Calculated properties

Compound	Symmetry	Functional	Volume [Å³ per atom]
Ba2Eu3Si7	P-62m	PBE+U	25.9
Ga₃N₂P	P3m1	GGA-PBEsol	14.0
Sn₅CdO₆	Cmm2	rVV10	18.1
AlCd	Fd3̄m	revPBE	21.2